At the one-shot HSE06 on r²SCAN+rVV10 orbitals and geometries level, a (100) slab in vacuum with 8 cation layers cleaved from bulk rock-salt ZnO (space group Fm-3m) (2×2 lateral supercell (A = 36 Å²), top and bottom surfaces each carrying 2 H2O) (remark: the same calculation in r2SCAN+rVV10 missed its lab check) shows a surface energy (mean of both faces, relative to the crystal and free H2O at 0 K) of 0.2 J/m2 and an energy change from the bare film (per H2O taken up, negative if favorable) of -0.479 eV. At the r²SCAN+rVV10 level, a free-standing wurtzite (P6_3mc) GaN(10-10) slab with 6 cation layers (uncovered surfaces, 2×1 periodic cell) (remark: not checked against measurements) shows a surface energy (mean of both faces) of 2.1 J/m2, an energy relative to the bulk wurtzite (P63mc) phase of 360.1 meV per cation and a magnitude of the difference between its faces' vacuum levels of 0.00 eV. According to HSE06 on r²SCAN+rVV10 geometries, a polar o-phase (Pca21) Hf0.5Zr0.5O2 (011) film with 4 layers of metal ions and vacuum on both sides (P ∥ c, alternating Hf/Zr planes, 3 H2O(ads) per face and 1 H⁺ moved (P+ face → P− face) per 37 Å²) (remark: not checked against measurements) has a surface energy (mean of both faces, relative to the crystal and free H2O at 0 K) of -0.1 J/m2 and an energy relative to the bulk monoclinic (P21/c) phase and free H2O at 0 K of 13.5 meV per cation. At the RPBE on rescaled PBEsol geometries level, the (332) cubic TiN surface (No. 225) (unreconstructed step, vicinal (111) with Ti-terminated terraces, second-lowest-energy edge in PBEsol at midway chemical potentials, least-coordinated atom Ti (2 neighbours), 0.33 N atoms per period missing compared with bulk and terraces) (remark: not checked against measurements) shows a surface energy (chemical potentials midway between the pure elements' limits) of 3.3 J/m2.